Computed values

MgCd3STe3 in P3m1
functional: GGA-PBEsol
electron effective mass m*: 0.10 m_0

Sc3Ga5N8 in I-4m2
functional: r²SCAN
electron effective mass m*: 0.26 m_0

Ba2AlGa3O8 in P3
functional: r²SCAN
electron effective mass m*: 0.41 m_0

AlGa3Sb2As2 in Amm2
functional: r²SCAN
electron effective mass m*: 0.05 m_0

Sc2BiSbSe6 in Cm
functional: rVV10
electron effective mass m*: 0.42 m_0

MgSeO4 in I-4
functional: vdW-DF3-opt1
electron effective mass m*: 0.67 m_0

LiAg2PSe4 in I-42m
functional: rMGGAC
remark: doubtful
electron effective mass m*: 0.28 m_0

KNaTa2O6 in P4/mmm
functional: rSCAN
electron effective mass m*: 0.42 m_0